WMo4S8Se2 (space group Cm), Br substituting for S (site 4 of 8), 1 in 24 by r²SCAN → theoretical gap between filled and empty levels 0.022 eV
In6NAs5 (space group P3m1), neutral As-on-In antisite (site 6 of 6), 36-atom cell by r²SCAN → theoretical gap between filled and empty levels 0.000 eV
cubic Cu3N by OFR2 → theoretical gap between filled and empty levels 0.147 eV
2H-WSe2 (space group P63/mmc), Lu substituting for W, 1 in 8 by r²SCAN+D3(BJ) (remark: doubtful: the moment doesn't fit the electron count, so bands are partly filled on this k-mesh) → theoretical gap between filled and empty levels 0.000 eV
monoclinic Fe3NbLi4O12 (space group P2), Ru on the Fe site (site 2 of 3), 1-in-6 replacement by PBEsol (remark: not the ground state; doubtful) → theoretical gap between filled and empty levels 0.000 eV
orthorhombic Hg3SSe2 (space group Cmc2_1), Cl on the Se site, 8.33% Cl-doped by PBEsol → theoretical gap between filled and empty levels 0.000 eV
monoclinic MnNaRb2O4 (space group P2_1/m), Re on the Mn site, 1-in-4 replacement by PBEsol → theoretical gap between filled and empty levels 1.159 eV
Mn3Al8CdSi (space group Cm), middle pair by HSE06 (remark: doubtful: the moment doesn't fit the electron count, so bands are partly filled on this k-mesh) → theoretical gap between filled and empty levels 0.000 eV, net spin moment of the cell 13.12 μB, largest spin moment on one atom 3.003 μB
TlCr5S8 (space group C2/m), neutral S vacancy (site 3 of 4), 28-atom cell by PBEsol (remark: not the ground state; doubtful: it relaxed to a cell whose proportions differ from the given one's by over 8%) → theoretical gap between filled and empty levels 0.000 eV
CaP2O4H4 (space group C2/c), neutral P vacancy, 44-atom cell by HSE06+D3(BJ) → theoretical gap between filled and empty levels 2.822 eV, net spin moment of the cell 1 μB, largest spin moment on one atom 0.138 μB
SnGe4SiN8 (space group I-4), In substituting for Ge, 1 in 8 by r²SCAN0 → theoretical gap between filled and empty levels 2.616 eV, net spin moment of the cell 1 μB, largest spin moment on one atom 0.652 μB
GaAlPSb (space group P-4m2), neutral P-on-Ga antisite, 32-atom cell by PBEsol → theoretical gap between filled and empty levels 0.000 eV
monoclinic Ga2In2P3As (space group Pm), neutral antisite Ga on the P sublattice (site 3 of 6), 32 atoms per supercell by HSE06 → theoretical gap between filled and empty levels 0.000 eV
cubic Gd2O3 (space group Ia-3), vanadium on the Gd site (site 2 of 2), 1-in-16 replacement by HSE06 → theoretical gap between filled and empty levels 3.594 eV, net spin moment of the cell 107 μB, largest spin moment on one atom 6.868 μB
orthorhombic ZrPbO3 (space group Imma), Cu on the Pb site, 1-in-8 replacement by LC-ωPBE → theoretical gap between filled and empty levels 5.496 eV, net spin moment of the cell 1 μB, largest spin moment on one atom 0.768 μB
monoclinic GaIn5N6 (space group Cm), O on the N site (site 6 of 6), 8.33% O-doped by r²SCAN+D4 → theoretical gap between filled and empty levels 0.000 eV
trigonal Sn2Sb2STe4 (space group P-3m1), Pb on the Sb site, 1-in-8 replacement by rVV10 → theoretical gap between filled and empty levels 0.000 eV
trigonal Zn2HgSe2Te (space group P3m1), Al on the Zn site (next to 4 Se), 1-in-8 replacement by PBEsol → theoretical gap between filled and empty levels 0.000 eV
orthorhombic ZnHg3S2Se2 (space group Cmm2), neutral Zn monovacancy, 32 atoms per supercell by PBEsol → theoretical gap between filled and empty levels 0.000 eV
In2Ga4As5Sb (space group C2), neutral As vacancy (site 2 of 3), 24-atom cell by PBEsol (remark: doubtful: it relaxed to a cell whose proportions differ from the given one's by over 8%) → theoretical gap between filled and empty levels 0.000 eV
triclinic Sn7SiGe8 (space group P1), neutral antisite Si on the Ge sublattice (site 1 of 8), 32 atoms per supercell by PBEsol → theoretical gap between filled and empty levels 0.000 eV
β-V2O5, Sc on the vanadium site (4-fold site), 1-in-8 replacement by GW (G0W0@r²SCAN) → theoretical gap between filled and empty levels 0.761 eV
orthorhombic Al3Ga3As2Sb4 (space group Pmm2), neutral antisite Ga on the Sb sublattice (site 1 of 3), 24 atoms per supercell by r²SCAN → theoretical gap between filled and empty levels 0.000 eV
monoclinic Al3Ga4N3P4 (space group Cm), neutral N monovacancy (next to 1 Al and 3 Ga), 42 atoms per supercell by PBEsol → theoretical gap between filled and empty levels 0.000 eV
SO3 (space group P21/c), Sb substituting for S, 25% Sb by HSE06+D3 → theoretical gap between filled and empty levels 2.468 eV, net spin moment of the cell 1 μB, largest spin moment on one atom 0.769 μB
trigonal CaH2CdO2Cl2 (space group P3m1), neutral H monovacancy (site 2 of 2), 32 atoms per supercell by r²SCAN → theoretical gap between filled and empty levels 1.702 eV
rhombohedral AlB3As4 (space group R3m), Si on the As site (site 4 of 4), 1-in-16 replacement by r²SCAN+D4 → theoretical gap between filled and empty levels 0.000 eV
InAsS (space group P21/m) by PBEsol → theoretical gap between filled and empty levels 0.000 eV
orthorhombic SiO2 (space group Ibam), Fe on the Si site (site 2 of 2), 1-in-12 replacement by PBEsol → theoretical gap between filled and empty levels 0.000 eV
stannite SnZnCu2Se4, Rh on the Cu site, 1-in-8 replacement by HSE06 (remark: doubtful: the moment doesn't fit the electron count, so bands are partly filled on this k-mesh) → theoretical gap between filled and empty levels 0.000 eV, net spin moment of the cell 2.25 μB, largest spin moment on one atom 1.385 μB
In5P3Sb2 (space group C2) by rev-vdW-DF2 → theoretical gap between filled and empty levels 0.045 eV
monoclinic In5AsSb4 (space group Cm), neutral In monovacancy (site 2 of 5), 30 atoms per supercell by r²SCAN+D3(BJ)-ATM+SOC → theoretical gap between filled and empty levels 0.000 eV